Calculated properties

tetragonal Ta-Cu compound Ta2Cu (P4/nmm, no. 129) by r2SCAN -> net spin moment 0.00 μB per atom
cubic Hf-Ti-Mn compound HfTi2Mn (F-43m, no. 216) by r2SCAN -> net spin moment 0.28 μB per atom
triclinic Ca3Al2O6 (tricalcium aluminate) (P1, no. 1) by HSE06 -> net spin moment 0.00 μB per atom
tetragonal iron indium oxide FeIn31O32 (I4mm, no. 107) by HSEsol (remark: the magnetic order is undecided) -> net spin moment 0.08 μB per atom
triclinic Li4Cr3Ti3V2O16 (P1, no. 1) by r2SCAN -> net spin moment 0.00 μB per atom
trigonal barium vanadium nitride BaV2N4 (P-31m, no. 162) by r2SCAN -> net spin moment 0.00 μB per atom
orthorhombic magnesium chromium vanadium oxide MgCrVO4 (Imma, no. 74) by r2SCAN+U -> net spin moment 0.14 μB per atom
monoclinic rhodium telluride Rh9Te16 (P2/m, no. 10) by r2SCAN+rVV10 -> net spin moment 0.00 μB per atom
cubic Cs2KSbCl6 (Fm-3m, no. 225) by r2SCAN+rVV10 -> net spin moment 0.00 μB per atom
tetragonal Ga4SnSb2Te (I-42m, no. 121) by HSE06+D3 -> net spin moment 0.00 μB per atom
tetragonal niobium sulfide Nb21S8 (I4/m, no. 87) by r2SCAN -> net spin moment 0.00 μB per atom
hexagonal barium silver telluride BaAg3Te3 (P63/m, no. 176) by r2SCAN+rVV10 -> net spin moment 0.00 μB per atom
Ca7Mg24SnO32 (Fmmm) by r2SCAN0 -> net spin moment 0.00 μB per atom
rhombohedral Th3AsN3 (R3m, no. 160) by r2SCAN -> net spin moment 0.00 μB per atom
monoclinic Y2GeO5 (yttrium oxyorthogermanate) (C2/c, no. 15) by HSE06 -> net spin moment 0.00 μB per atom
orthorhombic vanadium nickel boride VNiB (Pnma, no. 62) by r2SCAN -> net spin moment 0.00 μB per atom
tetragonal calcium tin telluride Ca3SnTe4 (P4/mmm, no. 123) by r2SCAN -> net spin moment 0.00 μB per atom
ScVO3 (Pnma) by HSE06 -> net spin moment 0.00 μB per atom
monoclinic BaSrSiS4 (P21/m, no. 11) by HSE06 -> net spin moment 0.00 μB per atom
rhombohedral potassium holmium oxide KHoO2 (R-3m, no. 166) by r2SCAN (remark: 4f moments left out) -> net spin moment 0.00 μB per atom
monoclinic Ca8Mg8(AsO4)7(SeO4)F8 (C2, no. 5) by r2SCANh (remark: the magnetic order is undecided) -> net spin moment 0.02 μB per atom
triclinic copper niobium oxide Cu3Nb2O8 (P-1, no. 2) by r2SCAN -> net spin moment 0.00 μB per atom
tetragonal yttrium zirconium nitride Y4ZrN5 (I4/m, no. 87) by LDA -> net spin moment 0.00 μB per atom
orthorhombic calcium bismuth selenide Ca2Bi2Se5 (Pnma, no. 62) by r2SCAN+rVV10 -> net spin moment 0.00 μB per atom